RPBE on r²SCAN+rVV10 geometries predicts that a short-circuited capacitor of tetragonal P4mm PbTiO3(001) with VN(001) electrodes (16 cation planes thick, ending in TiO2 below and PbO above, rock-salt VN strained to fit the film, abrupt single-domain model, polarized toward the top interface) (remark: the same calculation in HSE06 missed its lab check; the electrode is strained by up to 5.3%; sensitive to spin; carriers spilled into the film in r2SCAN+rVV10, so barriers and fields reflect a pinned band edge, not the interface; electrons in the film probably pin an interface's barrier) has an electron Schottky barrier height with polarization pointing away from the interface of 0.04 eV, a Schottky barrier for electrons ΦBn (P toward the contact) of -0.12 eV, a p-type Schottky barrier with polarisation pointing away from the interface of 1.74 eV and a depth of the valence-band maximum below the electrode Fermi level (P toward the interface) of 1.89 eV.
RPBE ΔSCF on r²SCAN+rVV10 geometries predicts that an O atom (in C11H10Co2O5; bonded to C, and to 3 W of the surface) of the adsorbed product of the step CCTBA → CO* + C11H10Co2O5* (CCTBA dissociates at its Co-C bond) on uncovered (110) face of tungsten (at a coverage of 0.88/nm²) (remark: its lab check passed, but had no case like this; the product may have lower forms) has an O 1s binding energy (referenced to the Fermi level, calibrated to one measured line) of 532.13 eV.
r²SCAN on HSE06 geometries predicts that the C-Mg pair (C_B–Mg_B) in h-boron nitride [P6_3/mmc] (at the measured lattice, charge +1, spin 1/2, about C1 symmetry, nucleus: Mg with 4 N at 1.94 to 2.14 Å, part of the defect, 1.97 Å from the atom with the most spin) (remark: the isotropic part lacks core polarization) has an A_iso(²⁵Mg) of 6.84 MHz and an axial component b of the ²⁵Mg hyperfine tensor (A∥ = A_iso + 2b) of -0.70 MHz.
ωB97M-V//ωB97X-D3(BJ) predicts that the product complex of the gas-phase ligand exchange WO2(C2H5)Cl + Zn(C2H5)2 → WO2(C2H5)2 + Zn(C2H5)Cl (singlet) (remark: not checked against measurements) has an enthalpy at 298 K with respect to the infinitely separated reactants of -111.1 kJ/mol.
r²SCAN+rVV10//rev-vdW-DF2 gives dissociation of adsorbed HF into adsorbed F and H on Si-terminated Mo3Si(110) precovered with 8.9 F per nm² (slab cell with a surface area of 1.35 nm²) (remark: the same calculation in rev-vdW-DF2 missed its lab check on clean surfaces' barriers; the surface itself rearranges; any barrier to entering the layer is left out) an ETS − E(gas-phase reactant) of -0.14 eV.
ωB97M-V/SMD//B3LYP-D4 with no outer waters gives [Sr(H3SiO4)(OH)(H2O)6]⁰(aq) (distorted dodecahedral, singlet, ligand bound by 1 OH, protonated at O ×2 and coordinated O; ligand, in any protonation state: silicate) a Wiberg bond order from Sr to the ligand's OH of 0.04, a Sr–OH Wiberg bond index of 0.06 and a largest Wiberg index between strontium and any aqua ligand of 0.06.
rev-vdW-DF2 gives the SiH2I2* → SiHI2* + H* step on a CoSi(100) slab with Co/Si termination and 2.6 acac per nm² already adsorbed (1.56 nm² cell, acac: acetylacetonate) (remark: this method missed its lab check on clean surfaces' barriers; the clean surface's cell may differ in width; the clean surface's value is doubtful) a ΔEa,app (covered − clean), with gas-phase reference states of 0.98 eV.
LAK on r²SCAN geometries gives an O atom (bonded to 2 Ga and 1 Zn at 1.84 to 1.99 Å) (the higher in coupling of 2 such) in amorphous Ga-Zn-O with Ga:Zn = 2:1 (defect-free, melt-quenched sample 4) (remark: such values missed their lab check; a learned potential made the glass) a ¹⁷O QCC (C_Q) of 4.82 MHz.
TASK gives an O vacancy with added 2 H near the interface of SiO2 on Si0.5Ge0.5(001) strained to Si (located in Si0.5Ge0.5, interface 1 at a distance of 0.3 Å) (remark: one site in one model; one charge is only metastable; the same calculation in HSE06 missed its lab check) a thermodynamic charge-state transition energy (+2/+1) from the valence band top of Si0.5Ge0.5 of -0.27 eV, a thermodynamic charge-state transition energy (+2/0) from the valence band top of Si0.5Ge0.5 of -1.66 eV and a thermodynamic charge-state transition energy (+1/0) from the valence band top of Si0.5Ge0.5 of -3.05 eV.
LAK on r²SCAN geometries gives a Ga atom (bonded to 4 O; 2.41 Å from the defect) at an O vacancy with one H 3.0 Å away (charge -1; as H on metal; the missing O was bonded to 2 Ga and 1 Zn; the metals nearest to the vacant site are Zn at 1.8 Å, In at 2.0 Å, In at 2.5 Å, Ga at 3.3 Å and Ga at 3.5 Å) in a-In–Ga–Zn–O with cation ratio In:Ga:Zn = 2:3:1 (remark: such values missed their lab check; a learned potential made the glass; metals trap two of the electrons, and in HSE06 such forms are almost never as stable as charge +1; includes a lasting rearrangement of the glass) a ⁷¹Ga quadrupolar coupling constant C_Q of -14.7 MHz.
RPBE on rescaled rev-vdW-DF2 geometries gives one Pd atom filling a single W vacancy 3.1 Å beneath the Si-terminated (112) facet of tetragonal-phase WSi2 (remark: the same calculation in rev-vdW-DF2 missed its lab check on pure metals) an E_sub (Pd replacing W, solid Pd and W as references) of 0.71 eV and an energy change on moving the impurity to this site from an equivalent site 5.1 Å below the surface of -0.52 eV.
PBEsol gives randomly distributed S_Al substitutional defects in tetragonal copper dialuminide [I4/mcm] (11.9 defects per 100 lattice sites, i.e. 18% of the Al sublattice) (remark: the lattice partly rebuilt itself on relaxing) a ρ_calc of 4.42 g/cm³ and a ΔV/V0 vs. the defect-free crystal with equal site count (uncertainty ≥ 0.5 percentage points) of 3.2 %.
HISS predicts that interstitial H near the a-La2O3/a-HfO2 interface (5.3 Å inside amorphous La2O3 from interface 2, 1×La + 1×O bonding in charge state +1, 3×La in charge state -1, Fermi level at VBM(a-La2O3), μ referenced to gas-phase H2) (remark: one site in one model; includes a wider rearrangement of the stack; not checked against measurements) has a defect formation energy E_f for q = -1 of 3.13 eV.
r²SCAN + T-matrix gives Nb at the Zn position (Nb_Zn) in rhombohedral IGZO [R3m] (ordered approximant, net defect charge +3 e) (remark: not checked against measurements; the defect's scattering is probably a little low; a charged defect's resonance can depend on the cell's size; the real, disordered material conducts heat much less well) a frequency of the lowest phonon-scattering resonance, sharp or broad, determined from scattering phase shifts of 1.8 THz.
RPBE//rev-vdW-DF2 predicts that SiBr4* dissociation to SiBr3* and Br* on Mo/Si-terminated t-MoSi2(110) (remark: the barrier may be too low, as DFT didn't follow the whole path) has a forward barrier Ea,fwd, referenced to the adsorbed reactant of 0.30 eV and an ETS − E(gas-phase reactant) of -0.65 eV.
r2SCAN gives diffusion of the F interstitial or interstitialcy along the (11-22) twin boundary in WC-type TaN (remark: not checked against measurements) a defect formation energy at the boundary minus that of the same defect in bulk TaN of -4.64 eV.